First-principles data

- LaPtAg2 [Cmcm]: r2SCAN meta-GGA elastic constant (C11) 127 GPa, elastic constant (C12) 75.4 GPa, elastic constant (C13) 91.4 GPa, elastic constant (C22) 159 GPa, elastic constant (C23) 75.0 GPa, elastic constant (C33) 92.8 GPa
- Na4Al3Si3O12(BH4) [P-43n]: r2SCAN meta-GGA elastic constant (C11) 88.5 GPa, elastic constant (C12) 39.8 GPa, elastic constant (C44) 36.9 GPa
- La8Nb7O22 [Ccc2]: r2SCAN meta-GGA elastic constant (C44) 126 GPa, elastic constant (C55) 65.9 GPa, elastic constant (C66) 0.9 GPa
- C10H8N2S [P-1]: r²SCAN+rVV10 elastic constant (C44) 6.8 GPa, elastic constant (C55) 10.6 GPa, elastic constant (C66) 7.1 GPa, elastic constant (C14) 2.0 GPa, elastic constant (C15) 3.1 GPa, elastic constant (C16) 1.9 GPa
- orthorhombic SrF2: r2SCAN meta-GGA elastic constant (C11) 118 GPa, elastic constant (C12) 43.1 GPa, elastic constant (C13) 51.7 GPa, elastic constant (C22) 114 GPa, elastic constant (C23) 54.4 GPa, elastic constant (C33) 140 GPa
- Sr2RhHfO6 [Fm-3m]: r2SCAN meta-GGA elastic constant (C11) 362 GPa, elastic constant (C12) 91.7 GPa, elastic constant (C44) 75.0 GPa
- Sr2CaSn6 [C2/m]: r2SCAN meta-GGA elastic constant (C11) 48.7 GPa, elastic constant (C12) 28.9 GPa, elastic constant (C13) 22.2 GPa, elastic constant (C22) 65.6 GPa, elastic constant (C23) 31.9 GPa, elastic constant (C33) 66.9 GPa
- Ba2AgCo3F12 [C2/m]: r²SCAN+U elastic constant (C44) 13.9 GPa, elastic constant (C55) 25.4 GPa, elastic constant (C66) 28.4 GPa, elastic constant (C15) -5.7 GPa, elastic constant (C25) 1.1 GPa, elastic constant (C35) 6.2 GPa
- HoB2 [P6/mmm]: r2SCAN meta-GGA elastic constant (C11) 387 GPa, elastic constant (C12) 50.3 GPa, elastic constant (C13) 81.9 GPa, elastic constant (C33) 368 GPa, elastic constant (C44) 174 GPa
- Bi6O8S [R-3]: r2SCAN meta-GGA elastic constant (C15) 0.5 GPa
- Ba2SrSi6O12N2 [P-3]: r2SCAN meta-GGA elastic constant (C11) 181 GPa, elastic constant (C12) 63.7 GPa, elastic constant (C13) 37.2 GPa, elastic constant (C33) 118 GPa, elastic constant (C44) 45.1 GPa, elastic constant (C14) 12.9 GPa
- Nb4SiTe4 [Pbam]: r²SCAN+rVV10 elastic constant (C44) 13.9 GPa, elastic constant (C55) 11.2 GPa, elastic constant (C66) 12.8 GPa
- Mg5RhAu [P4/mmm]: r2SCAN meta-GGA elastic constant (C11) 113 GPa, elastic constant (C12) 28.9 GPa, elastic constant (C13) 58.8 GPa, elastic constant (C33) 89.4 GPa, elastic constant (C44) 33.7 GPa, elastic constant (C66) 20.7 GPa
- K2Sc2ZrS6 [C2/m]: r²SCAN+rVV10 elastic constant (C44) 22.3 GPa, elastic constant (C55) 21.3 GPa, elastic constant (C66) 39.4 GPa, elastic constant (C15) -8.1 GPa, elastic constant (C25) 8.7 GPa, elastic constant (C35) -0.1 GPa
- Ba3Ag2Au [Cmmm]: r2SCAN meta-GGA elastic constant (C44) 11.9 GPa, elastic constant (C55) 12.2 GPa, elastic constant (C66) 13.2 GPa
- KCr(C2O4)2·2H2O [C2/m]: r²SCAN+U elastic constant (C46) 1.6 GPa
- CrVAsO6 [P42nm]: r²SCAN+U elastic constant (C11) 338 GPa, elastic constant (C12) 207 GPa, elastic constant (C13) 170 GPa, elastic constant (C33) 488 GPa, elastic constant (C44) 148 GPa, elastic constant (C66) 249 GPa
- VMoSb4 [Cm]: r2SCAN meta-GGA elastic constant (C11) 198 GPa, elastic constant (C12) 52.1 GPa, elastic constant (C13) 38.7 GPa, elastic constant (C22) 156 GPa, elastic constant (C23) 63.5 GPa, elastic constant (C33) 171 GPa
- WCo2B4 [Immm]: r2SCAN meta-GGA elastic constant (C44) 189 GPa, elastic constant (C55) 206 GPa, elastic constant (C66) 193 GPa
- Pd9Cu2Bi [P4/mmm]: r2SCAN meta-GGA elastic constant (C11) 200 GPa, elastic constant (C12) 137 GPa, elastic constant (C13) 155 GPa, elastic constant (C33) 181 GPa, elastic constant (C44) 67.6 GPa, elastic constant (C66) 44.9 GPa
- Mg16PtAl12 [Cm]: r2SCAN meta-GGA elastic constant (C44) 36.9 GPa, elastic constant (C55) 27.4 GPa, elastic constant (C66) 21.0 GPa, elastic constant (C15) -1.6 GPa, elastic constant (C25) -0.5 GPa, elastic constant (C35) -3.6 GPa
- ScTi4Se8 [C2]: r2SCAN meta-GGA elastic constant (C11) 126 GPa, elastic constant (C12) 27.7 GPa, elastic constant (C13) 29.2 GPa, elastic constant (C22) 120 GPa, elastic constant (C23) 27.5 GPa, elastic constant (C33) 80.2 GPa
- BaAg2GeSe2S2 [C2]: r²SCAN+rVV10 elastic constant (C44) 21.8 GPa, elastic constant (C55) 21.4 GPa, elastic constant (C66) 18.6 GPa, elastic constant (C15) -11.6 GPa, elastic constant (C25) -9.6 GPa, elastic constant (C35) -12.6 GPa
- CaAg5F8 [I-4]: r2SCAN meta-GGA elastic constant (C16) -1.7 GPa